Simulation summary

- first-layer C_Si antisite with one dangling bond and three C nearest neighbors close to the SiO₂ interface on the polar surfaces of 4H-SiC (model 4), 0.9 Å into the 4H-SiC from interface 1, the Si face, (0001), of 4H-SiC against SiO2, total charge 0, reaction: C• + H2O → C-OH + H: HISS (remark: one path at one site in one model; not checked against measurements) barrier for the forward reaction 2.62 eV, backward barrier 1.08 eV, E_FS − E_IS 1.54 eV
- near-interface Si dangling bond backed by three Si, SiO₂ on Si(001), 0.7 Å into the Si from interface 2, total charge +1, reaction: Si-H + H on an anion → bare Si + H2: DFT-r2SCAN (remark: one path at one site in one model; the reactants have a lower arrangement; the same calculation in HSE06 missed its lab check) barrier for the forward reaction 0.27 eV, E_FS − E_IS -0.11 eV
- missing O atom near the interface of amorphous SiO₂ with amorphous InGaZnO₄, 0.3 Å into the amorphous SiO2 from interface 1, total charge +1, reaction: H in the O vacancy → the vacancy + H on a nearby anion: HISS (remark: one path at one site in one model; not checked against measurements) barrier for the forward reaction 2.06 eV, backward barrier 1.38 eV, E_FS − E_IS 0.68 eV
- dangling bond of O3≡Si• type near the SiO₂/Si₀.₇₅Ge₀.₂₅(001) interface (Si₀.₇₅Ge₀.₂₅ strained to Si), 3.6 Å into the amorphous SiO2 from interface 2, total charge 0, reaction: Si-H + HF → Si-F + H2: DFT-r2SCAN (remark: one path at one site in one model; not checked against measurements) barrier for the forward reaction 1.62 eV